Calculated properties

Sc2O3 (space group R-3c), interstitial Rb | r2SCAN meta-GGA (remark: with one Sc atom pushed out of its site) | V(host + one Rb atom) − V(host): 27.2 Å3
NaPrTe2 (space group #166) | r2SCAN+rVV10 | mass per unit volume: 5.19 g/cm3 | energy relative to competing phases: -69 meV atom⁻¹
La2TeI2 (space group #164) | r2SCAN+rVV10 | mass per unit volume: 5.64 g/cm3 | atomization energy per atom: 4.48 eV atom⁻¹ | electronic DOS g(E_F): 0.543 per eV per atom
MgZn7Te8O32 (space group C2), (010) surface | r2SCAN meta-GGA | specific surface energy: 0.74 J/m^2
Mg2SeS (space group P-4m2) | diffusion Monte Carlo on cohesion (with LDA's fixed nodes) | E_coh (DMC): 3.76 eV atom⁻¹
Pt3SnBi5 (space group #157) | r2SCAN meta-GGA | E_f: -0.24 eV atom⁻¹
BeGeP2 (space group I-42d) | the study of doping limits (r2SCAN, against HSE06's band edges) | n-type dopability limit below the conduction-band minimum (CBM): -0.20 eV | p-type doping limit above the VBM: -0.16 eV
WSn (space group #198) | r2SCAN meta-GGA | mass per unit volume: 13.61 g/cm3 | energy relative to competing phases: 624 meV atom⁻¹ | atomization energy per atom: 4.99 eV atom⁻¹ | electronic DOS g(E_F): 0.75 per eV per atom
HfZr(10-11) (space group #187) | r2SCAN meta-GGA | specific surface energy: 1.85 J/m^2
ZnC4N2H14Br4 (space group #14) | HSE06 hybrid DFT | calculated smallest direct band-gap energy E_g,dir: 4.24 eV | calculated band-gap energy (incl. SOC): 4.10 eV
BiGaO4 (space group #65) | r2SCAN meta-GGA | net magnetization: 0.00 μB/atom
alpha-GeTe (space group R3m) | the study of doping limits (r2SCAN+rVV10, against HSE06's band edges) | p-type doping limit above the VBM: -0.44 eV | n-type dopability limit below the conduction-band minimum (CBM): 0.663 eV
CuPt-type InGaP2 | r2SCAN+rVV10 | E_f: -0.39 eV atom⁻¹
Ga2TeSe2(110) (space group #109) | r2SCAN+rVV10 | electron affinity E_ea calculated with a semilocal XC functional: 3.62 eV | semilocal IP: 5.55 eV
ε-CoSi(100), no spin | GGA-PBEsol | specific surface energy: 2.26 J/m^2
InAsSe (space group #12) | r2SCAN+rVV10 | mass per unit volume: 5.75 g/cm3 | energy relative to competing phases: 69 meV atom⁻¹ | atomization energy per atom: 3.19 eV atom⁻¹ | electronic DOS g(E_F): 0.06 per eV per atom